* Ru$_{2}$Pt$_{3}$(10$\bar{1}$1) surface in #166, film thickness 7.0 Å: DFT-PBEsol E$_{surf}$ 2.6 J m-2
* PtPd2Te3Se3, neutral Pt-on-Te antisite in a sheet, 36-atom cell, from the pure elements: DFT-r2SCAN E$_{form}$ 1.8 eV
* AuCoS$_{2}$ in #194: r²SCAN+rVV10 effective mass of electrons 0.54 m_0
* ordered RbCl$_{0.8}$I$_{0.2}$ in #12: DFT (LDA) (remark: doubtful: it includes the strain energy of another functional's geometry) enthalpy of formation -2.0 eV per atom
* WTiSn$_{2}$S$_{8}$ in #12, neutral interstitial sulfur (S$_{i}$), 24-atom cell, μ$_{i}$ = μ$_{i}$(pure element): PET-OMat-S (machine-learned potential) (remark: doubtful: the cell's symmetry or starting geometry may have kept it from a lower structure) E$_{form}$ 2.5 eV
* Cs$_{3}$BAs$_{2}$(110) surface in #15, film thickness 6.7 Å: DFT-PBEsol computed VBM–CBM gap 1.1 eV [lab value: bulk Cs3BAs2 (monoclinic): band gap = 1.8 eV (single crystal)]
* LiNi$_{2}$IO$_{6}$ in #146, neutral nickel on the iodine site (Ni$_{I}$), supercell of 40 atoms: DFT-PBEsol (remark: doubtful: the moment doesn't fit the electron count, so bands are partly filled on this k-mesh) computed ε(lowest unoccupied) − ε(highest occupied) 0.000 eV
* Pd$_{3}$NiSi$_{4}$ in #6, substitutional germanium on the silicon site (Ge$_{Si}$) (site 2 of 4), 1-in-16 replacement: DFT-r2SCAN density of electronic states g(E) within roughly 0.4 eV on either side of the Fermi level 0.281 states/eV per atom
* PrCu2Ge2 in I4/mmm: DFT-PBEsol density of electronic states g(E) within roughly 0.4 eV on either side of the Fermi level 1.510 states/eV per atom, electron spin polarization in an energy window around E$_{F}$ 81.00 %, maximum local spin moment 1.992 Bohr magnetons [lab value: ordered moment = 2.53 μB (for Pr)]
* Ti$_{3}$Pt$_{2}$PdZn$_{2}$Al in #38, substitutional manganese on the titanium site (Mn$_{Ti}$) (site 1 of 2), doped with 11.1% manganese: DFT-HSE06 electron spin polarization in an energy window around E$_{F}$ -5.98 %, total magnetic moment per cell 1.425 Bohr magnetons, maximum local spin moment 4.344 Bohr magnetons
* Pt$_{3}$Ag in #139, substitutional lead on the silver site (Pb$_{Ag}$), doped with 20% lead: DFT (LDA) density of electronic states g(E) within roughly 0.4 eV on either side of the Fermi level 1.099 states/eV per atom
* AgCuF$_{3}$(001) surface in #62, film thickness 5.5 Å: DFT-HSE06 (remark: doubtful) magnetization M 0.2 Bohr magnetons per atom